Simulation summary

* 3R-CuCNS: r²SCAN (remark: doubtful: the k-points may have missed a band edge, or a crossing of bands) mean electron effective mass 2.91 m_e
* trigonal PoBiBr in P3m1: LDA mean electron effective mass 0.11 m_e
* monoclinic CdSn5S6 in C2/m: r²SCAN mean electron effective mass 0.21 m_e
* Mg2SnSiAs4 in I-4: mTASK mean electron effective mass 0.49 m_e
* tetragonal CaAgAsO4 in I-4: GGA-PBEsol mean electron effective mass 0.49 m_e
* hexagonal B6P5N in P-62m: rev-vdW-DF2 (remark: doubtful) mean electron effective mass 0.20 m_e
* orthorhombic Rb2LiAs in Cmcm: GGA-PBEsol mean electron effective mass 0.15 m_e
* monoclinic In2Sb4S8ClF in Cm: rev-vdW-DF2 mean electron effective mass 0.34 m_e
* monoclinic MgGe2I6 in C2/m: r2SCAN+rVV10 mean electron effective mass 0.48 m_e
* orthorhombic GaAl5SbAs5 in Pmm2: GGA-PBEsol mean electron effective mass 0.19 m_e
* monoclinic BaSe2O5 in C2/c, two-dimensional crystal, 2 ML: r2SCAN+D3(BJ) mean electron effective mass 2.64 m_e
* monoclinic ordered InSe0.75S0.25 in P2/m, two-dimensional crystal, 1 ML: rVV10 mean electron effective mass 0.19 m_e
* trigonal Ba5TaNb3O15 in P3m1: GGA-PBEsol mean electron effective mass 0.91 m_e
* monoclinic SrAgAuSnS4 in C2: AM05 mean electron effective mass 0.39 m_e
* monoclinic MgAl2Se3S in Cm: GGA-PBEsol mean electron effective mass 0.21 m_e
* Na2TlPO4 in I-42m: r²SCAN mean electron effective mass 0.67 m_e